[rev-vdW-DF2] Ta(NH₂)Br* + H* → Ta(NH₂)* + HBr* on the N-terminated ε-TaN(10-11) surface (remark: this method missed its lab check; probably too high; no saddle, and the path may rise further): forward barrier on the proposed reaction coordinate, measured from the reactants adsorbed apart from each other = 3.35 eV
[rev-vdW-DF2] surface step BH₃* + Cl* → BH₂* + HCl* on the (0001) face of ruthenium (remark: this method missed its lab check; no saddle, and the path may rise further): forward barrier on the proposed reaction coordinate, measured from the reactants adsorbed apart from each other = 2.18 eV
[rev-vdW-DF2] the reaction ScBr3* + H* → ScBr2* + HBr* on Al/Sc-terminated Al3Sc(111) (remark: this method missed its lab check; no saddle, and the path may rise further; the top lies below the separated reactants or products): forward barrier on the proposed reaction coordinate, measured from the reactants adsorbed apart from each other = 2.44 eV
[optB88-vdW//rev-vdW-DF2] surface reaction RhCl(CO)₂(ads) + H(ads) → Rh(CO)₂(ads) + HCl(ads) on Rh(111) bearing 11.9 preadsorbed H per nm², periodic surface cell of 1.01 square nanometres (remark: the same calculation in rev-vdW-DF2 missed its lab check on clean surfaces' barriers; no saddle was found on the path): forward barrier on the proposed reaction coordinate, measured from the reactants adsorbed apart from each other = 1.28 eV